Simulation summary

crystal & system & theory & remark & Si vacancy formation energy [eV] & Si self-interstitial formation energy [eV] \\
\hline
Si self-diffusion along the Σ3 (112)[1-10] symmetric tilt grain boundary in diamond-cubic Si & q = 0 e & DD-PBE0 & not checked against measurements & 3.19 & 2.32 \\